DFT results

At the HSE level, HfNb2VC4 [P4/mmm] shows a density of states within about 0.2 eV of the Fermi energy of 0.366 states/eV per atom.
At the PET-MAD-S 1.6 (machine-learned potential) level, Ca4Te3O [Pm-3m] shows a Debye temperature from elastic constants of 297.5 K.
According to SevenNet-l3i5 (machine-learned potential), V4GeTe8 [F-43m] has a min. optical phonon freq. at Γ (imag. as negative) of 46.38 cm⁻¹.
According to HSE06+D3(BJ), NiS2 [P-3m1] has a density of states within about 0.2 eV of the Fermi energy of 0.303 states/eV per atom and an average vF of 4.534 10⁵ m/s.
At the r²SCAN level, InGa3AsSb3 [Cm] shows a calculated E_gap of 0.0 eV.
According to GGA-PBEsol, TiZrSn2Bi2 [P4mm] has a bulk modulus B0 of 87 GPa.
According to r²SCAN, TaRhAu2 [P4/mmm] (on the lattice of TaRhNi2) has a basal-plane ρλ of 7.538 10⁻¹⁶ Ω m² and a ρλ product along [001] of 7.703 10⁻¹⁶ Ω m².
According to HSE, Hf2N2Se [P63/mmc] (+1.5% biaxial strain in the (0001) plane) has a min. optical phonon freq. at Γ (imag. as negative) of 51.16 cm⁻¹.
At the HSE level, Ta2Li [P21/m] (at 10 GPa) (remark: without LO-TO splitting) shows a highest-frequency Γ mode without LO–TO splitting of 489 cm⁻¹.
According to r²SCAN, Pt2Mo-type VNi2 has an electron-phonon coupling constant λ of 0.385 and an electronic mean free path ℓ at 300 K of 5.675 nm.
According to rVV10, ordered Ba0.8Ca0.2Se [I4/mmm] (remark: doubtful: it includes the strain energy of another functional's geometry) has an E_form of -2.1 eV atom⁻¹.
At the r²SCAN level, Au2CdSiSeS2Te [Cm] shows a calculated E_gap of 0.4 eV.
According to r²SCAN, InAl3N2As2 [P3m1] (-0.5% biaxial strain in the (11-20) plane) has a cell volume per atom of 17 Å³ per atom.
At the HSE level, ScZrRhCu [F-43m] (at 6 GPa) shows a calculated E_gap of 0.0 eV.
According to r²SCAN, NaSnBr3 [Cmc2_1] (remark: doubtful: it includes the strain energy of another functional's geometry) has an E_form of -1.3 eV atom⁻¹.
According to HSE, Ir2Ru [Immm] has a cell volume per atom of 14 Å³ per atom.